DFT results

r2SCAN meta-GGA run on a-InGaZnO4, O atom (bonded to 1 In and 3 Zn; 2.84 Å from the defect) at an O vacancy holding one H (charge +1; as H on metal; the missing O was bonded to 1 Ga and 2 Zn; nearest metals Zn at 1.9 Å, Zn at 2.1 Å, Ga at 2.1 Å, Zn at 2.8 Å and In at 3.3 Å) (remark: not checked against measurements; a learned potential made the glass; includes a lasting rearrangement of the glass; without the cell's charged background, about 0.2 eV higher per unit of positive charge; with the core hole its sign may differ) finished: initial-state O 1s binding-energy shift (relative to its element's mean in the defect-free film) = 0.76 eV, initial-state O 1s binding-energy shift (relative to the same atom without the defect) = 0.43 eV
r2SCAN+rVV10 run on H-covered pseudomorphic Si0.5Ge0.5(001)-2×1 with the in-plane lattice of Si, film strain −2.0%, reaction PH3(g) + H* → PH2* + H2(g) (exchange with a surface group; the two bonds swap partners) at a surface Si atom, slab model with a 2.36 nm² lateral cell (remark: one random arrangement of the alloy) finished: length of the new P-Si bond in the product = 2.27 Å
rev-vdW-DF2 run on elementary step AlHCl* → AlH* + Cl* on the Al-terminated (110) surface of γ-TiAl (remark: this method puts whole depositions too far uphill) finished: reaction energy (each species adsorbed separately) = 0.17 eV
rev-vdW-DF2 run on dissociation step *Mo(PF)F → *MoF + *PF on the (110) facet of Mo finished: Mo-P distance in the transition state (breaking bond) = 4.18 Å, magnitude of the transition state's imaginary frequency (rigid slab) = 65 cm-1, net Bader charge on the adsorbate in the transition state = -0.76 e, zero-point correction to the forward barrier = 0.00 eV
HSE06 hybrid DFT run on O-site vacancy in amorphous quaternary In–Ga–Zn–O, In:Ga:Zn = 2:1:1, 171-atom model no. 8, E_F = E_CBM, chemical potential from ½O2 (remark: a learned potential made the glass; not checked against measurements) finished: formation energy at the most stable site (charge +2) = 1.67 eV, formation energy at the most stable site (charge 0) = 2.34 eV
r2SCAN+rVV10 run on one ruthenium atom on an unsupported InSe monolayer with one selenium vacancy on the upper side, at the lowest-energy site finished: height above the sheet's mid-plane = -0.01 Å, Bader charge of Ru = -0.68 e, Hirshfeld moment of Ru = 0.00 μB, net spin moment = 0 μB, shortest Ru-In distance = 2.59 Å, shortest Ru-Se distance = 2.74 Å
transition-state theory on ωB97M-V//r2SCAN+rVV10 run on amorphous SiO2 with a methylated surface, used as a model of SiOCH, having 2.8 Si-CH3 and 1.4 OH per square nanometer, reaction O-H* + AlCl3 → O-AlCl2* + HCl, 1.45 nm² surface unit cell, gas-phase pressure of 10 Pa (remark: r2SCAN+rVV10 missed its lab check on sticking probabilities; a lower path may exist; one patch of a glass that a learned potential made; the slab may have a lower form) finished: Arrhenius activation energy of the reaction from the adsorbed state (250 °C) = 0.77 eV, log10 of the rate constant of the reaction from the adsorbed state in s⁻¹ (250 °C) = 5.4, log10 of the reverse rate constant in s⁻¹ (250 °C) = 11.2, log10 of the reaction probability per collision (250 °C) = 0.0
optB88-vdW//rev-vdW-DF2 run on SiH2F2* → SiH2F* + F* on the Si-terminated (10-11) surface of hexagonal MoSi2 (remark: the same calculation in rev-vdW-DF2 missed its lab check) finished: activation barrier from the adsorbed reactant = 0.86 eV, energy of the transition state relative to the gas-phase reactant = 0.55 eV